Calculated properties

| Formula | Symmetry | Case | Functional | Remark | Surface energy [J m⁻²] |
|---|---|---|---|---|---|
| (110) KAg₃Te₂ surface | C2/m | 8.6 Å film | PET-MAD-S 1.6+D3(BJ) (machine-learned potential) | - | 0.5 |
| (100) Ba₂MgAsSb surface | Cmc2₁ | 4.7 Å film | DFT-r2SCAN | - | 0.5 |
| (110) YPtPdIn surface | F4̄3m | 11.8 Å film | rVV10 | doubtful: it includes the strain energy of another functional's geometry | 1.2 |
| (001) Zr₂Sn surface | Pnma | 18.2 Å film | DFT (LDA) | doubtful: it includes the strain energy of another functional's geometry | 2.0 |
| (112̄0) ordered Ga₀.₇₅Al₀.₂₅As₀.₇₅Sb₀.₂₅ surface | R3m | 8.2 Å film | SevenNet-0 (machine-learned potential) | - | 0.5 |
| (101̄0) Ti₆CoSe₂ surface | P6̄2m | 11.9 Å film | SevenNet-l3i5 (machine-learned potential) | - | 0.8 |
| (110) TiRuIrAl surface | F4̄3m | 10.7 Å film | r²SCAN+SOC | - | 2.8 |
| (101) Pt₄PdZn₅ surface | P4/mmm | 11.2 Å film | DFT-r2SCAN | - | 1.8 |
| (100) SrMg₂Zn₂ surface | I4/mmm | 13.3 Å film | optB88-vdW | doubtful: it includes the strain energy of another functional's geometry | 0.8 |
| (001) Li₂AuSn₂ surface | I4₁/amd | 19.6 Å film | DFT-r2SCAN | - | 1.0 |
| (101̄0) Y₃As₂Bi surface | P3̄m1 | 14.3 Å film | DFT-PBEsol | - | 1.6 |
| (100) Pt₈Al surface | I4/mmm | 12.4 Å film | DFT (LDA) | doubtful: it includes the strain energy of another functional's geometry | 2.9 |
| (010) ZrNiGe surface | Pnma | 5.8 Å film | DFT-HSE06 | doubtful: it includes the strain energy of another functional's geometry | 2.3 |
| (100) CsSnSe₃ surface | P1̄ | 11.8 Å film | DFT-r2SCAN | - | 0.2 |
| Mg4La2IrRh | Amm2 | (010) surface, 10.4 Å film | r²SCAN+SOC | doubtful: it includes the strain energy of another functional's geometry | 1.0 |
| CsRbPdSe2 | Imm2 | (010) surface, 7.6 Å film | TM | doubtful: it includes the strain energy of another functional's geometry | 0.4 |